Calculated properties

the Al-doped Σ7 (321)[$\bar{1}$11] symmetric tilt grain boundary of fcc Ir (substituting for Ir, 3.62 solute atoms per nm²) was studied in LAK + Landauer transport (remark: the same calculation in r2SCAN missed its lab check on pure metals' clean boundaries; the solute changed the boundary's structure; may not be converged), where its RA_doped − RA_clean equals 0.085 fΩ m², its resistance-area product equals 0.901 fΩ m², its average probability of electron reflection equals 64.0 % and its conductance per area from the Landauer formula equals 0.7101 ×10¹⁵ S/m².
Within r²SCAN + Landauer transport, the fcc Rh Σ9 (221)[1$\bar{1}$0] symmetrical tilt grain boundary containing Ta (substituting for Rh, 4.62 solute atoms per nm²) (remark: this method missed its lab check on pure metals' clean boundaries; may not be converged) is found to have a RA_doped − RA_clean of 0.236 fΩ m², a resistance-area product of 0.640 fΩ m², an average probability of electron reflection of 59.1 % and a conductance per area from the Landauer formula of 0.9234 ×10¹⁵ S/m².
a symmetric Σ5 [001] tilt grain boundary on the (210) plane of CsCl-type NiAl containing Mn in place of Al (2.73 solute atoms per nm²) was studied in r²SCAN + Landauer transport (remark: this method missed its lab check on pure metals' clean boundaries; what a magnetic solute adds depends strongly on the functional; may not be converged), where its RA_doped − RA_clean equals 0.112 fΩ m², its resistance-area product equals 0.929 fΩ m², its average probability of electron reflection equals 48.6 % and its conductance per area from the Landauer formula equals 0.5230 ×10¹⁵ S/m².